Computed values

palladium platinum germanide PdPtGe in I4̄m2, no. 119
functional: DFT-PBEsol
lowest optical phonon frequency at Γ (imaginary shown as negative): 125.3 cm⁻¹
ab-plane electron-phonon resistivity at 300 K: 7.697 μΩ·cm
ρph(300 K) along c: 4.263 μΩ·cm
λ: 0.249
electronic MFP λe (T = 300 K): 22.65 nm